First-principles data

Q: What does GGA-PBEsol give for Sc2Au3Zn in P-3m1 (remark: doubtful: the cell is unstable against strain in DFT)?
A: The c11 is 106.5 GPa, the c12 is 174.3 GPa, the c13 is 80.11 GPa, the c33 is 194.0 GPa and the c44 is -4.11 GPa.